First-principles data

Pt3CuAl2 (P3m1), +2.4% biaxial strain in the (0001) plane by rMS-RPBEl => density of states within about 0.2 eV of the Fermi energy 0.498 states/eV per atom, energy relative to the unstrained structure 13.06 meV/atom, ⟨σ∥⟩ (tension positive) 5.818 GPa
MgLaAg2Hg2 (P-3m1) by WC => density of states within about 0.2 eV of the Fermi energy 0.646 states/eV per atom